First-principles data

Formula & Space group & Case & Functional & Remark & Result & lab value \\
\hline
SnGe & Fmmm & (100) surface, 11.0 Å film & DFT-PBE & doubtful & density of states N(E) averaged over approximately E$_{F}$ ± 0.2 eV 0.451 states/eV per atom & - \\
low quartz (silica) & - & (0001) facet, 9.1 Å film & DFT-PBEsol & - & calculated electronic band gap 3.71 eV & bulk SiO2 (quartz, P3121): band gap = 9.0 eV (approximate) \\